| Formula | Symmetry | Theory | Enthalpy of formation [eV atom⁻¹] | observed |
|---|---|---|---|---|
| In2Al2N3Sb | Cm, No. 8 | HSE06 | -0.14 | - |
| InGa2P2Sb | Imm2, No. 44 | LDA | -0.19 | - |
| K2YO6Cl | Fm-3m, No. 225 | MACE-MPA-0 (machine-learned potential) | -1.10 | - |
| zinc bromide (ZnBr2) | P-3m1, No. 164 | PET-MAD-S 1.6+D3(BJ) (machine-learned potential) | -1.16 | ZnBr2 (I41/acd): formation enthalpy -328 kJ/mol (298 K) |